Fe3PtNi12 in P4/mmm
functional: HSE06
density of states within about 0.4 eV of the Fermi level: 0.291 states/eV per atom
spin polarisation near the Fermi level: -37.26 %
largest spin moment on one atom: 3.551 μB

As4 Hf1 Ni3 Pd1 Ti2 in Pm, no. 6
functional: rev-vdW-DF2
density of states within about 0.4 eV of the Fermi level: 0.412 states/eV per atom

Ag3 Nb1 Pd1 Pt1 in Pm, no. 6, Pm order
functional: LDA
density of states within about 0.4 eV of the Fermi level: 0.663 states/eV per atom

Se8 Sn3 Zr1 in Cm, no. 8
functional: rev-vdW-DF2
density of states within about 0.4 eV of the Fermi level: 0.326 states/eV per atom